DFT results

According to SevenNet-l3i5 (machine-learned potential), LiLuNiSn (#216) has a longitudinal speed of sound in a polycrystal of 4.092 km/s, a transverse speed of sound in a polycrystal of 2.120 km/s and an elastic Debye temperature of 276.1 K.